First-principles data

Rb2MgZnF6 (space group P4/mmm) / HSE / calculated widest band gap in the vicinity of the Fermi level: 7.595 eV / calculated E_LUMO − E_HOMO: 7.595 eV
Au3Sb2 (gold antimonide), (0001) film, thickness of about 8 Å, with substitution of the outermost Au by Cu / HISS / electron work function: 3.89 eV
La5PdCu2 intermetallic (space group Fmmm, no. 69) / HSE / mean density of states in a window of roughly ±0.4 eV centred on EF: 0.980 states/eV per atom
ZrSnPt3Se10 (space group P3m1), As substituting for Se (site 7 of 10), 1 in 30 / r2SCAN+D3(BJ) / ΔE_sub: 0.51 eV
MgYAu2 intermetallic (space group P4/mmm, no. 123), (110) slab, 7.2-Å-thick slab / DFT-LDA / calculated band-gap energy: 0.00 eV
SrPd3CuB (strontium palladium copper boride) (space group P6/mmm, no. 191), neutral B vacancy, supercell size: 36 atoms / BEEF-vdW / mean density of states in a window of roughly ±0.4 eV centred on EF: 0.285 states/eV per atom
BaMgSi (barium magnesium silicide) (space group Pnma, no. 62), (010) slab, 9.5-Å-thick slab / GGA-PBEsol / calculated smallest valence-to-conduction band gap at the same k-point: 0.223 eV
chalcopyrite copper gallium disulfide, P atom occupying a Ga lattice site, site fraction 1/8 / r2SCAN+rVV10 / ΔE_sub: 3.39 eV
BeAg2SnTe4 (beryllium silver tin telluride) (space group I-42m, no. 121), Pb atom occupying an Ag lattice site, site fraction 1/8 / HSE (remark: doubtful: it includes the strain energy of another functional's geometry) / ΔE_sub: 0.80 eV
CdZn2CuTi3Si2 (space group Amm2, no. 38) / PET-MAD-S 1.6 (machine-learned potential) / isotropic shear modulus μ (Hill approximation): 56.23 GPa / modulus of elasticity (Hill average): 145.7 GPa / highest Γ-point phonon frequency of the simulation cell: 357.2 cm⁻¹ / VRH Poisson's ratio: 0.296 / aggregate compressional wave velocity VP: 5.606 km/s / aggregate shear-wave velocity VS: 3.019 km/s
Al3As2Sb (space group Pmn21) / TASK / calculated widest band gap in the vicinity of the Fermi level: 1.517 eV / calculated E_LUMO − E_HOMO: 1.517 eV
PtN2 (space group Pa-3), Pb substituting for Pt, 1 in 16 / DD-r2SCANH+SOC / calculated widest band gap in the vicinity of the Fermi level: 1.652 eV / calculated E_LUMO − E_HOMO: 1.652 eV